## Nb2SrBa3O9 (space group No. 164), Lu_Ba defect (12-fold site), on 1 of 9 sublattice sites
r2SCAN meta-GGA results
remark: doubtful: the cell's symmetry or starting geometry may have kept it from a lower structure
lattice constant a: 5.969 Å
lattice constant c: 7.386 Å
mean distance from the doped site to its 12 nearest neighbours: 2.789 Å
change in volume per atom: -3.045 %

## UFeC2 (space group P4/nmm), Zr substituting for U, 1 in 8
r2SCAN meta-GGA results
lattice constant a: 3.493 Å
lattice constant c: 7.066 Å
mean distance from the doped site to its 13 nearest neighbours: 2.673 Å
change in volume per atom: -0.838 %